Simulation summary

r2SCAN+rVV10 run on (101)-oriented α-cristobalite SiO2 with a single-silanol surface concentration of 4.9 × 10¹⁴ cm⁻², Sn atom (in C4H12N2Sn; bonded to 2 N, and to O of the surface) of the adsorbed product of the step O-Sn(NMe2)3* + H → O-Sn(NMe2)2* + HNMe2 (earlier: Sn(NMe2)4 binds at O-H and loses NMe2 as HNMe2), coverage 0.61 per nm² (remark: the product may have lower forms) finished: bond length Sn-N = 2.14 Å, bond length Sn-O (to the surface) = 2.00 Å, height above the adsorbate-free surface's top heavy atom = 1.5 Å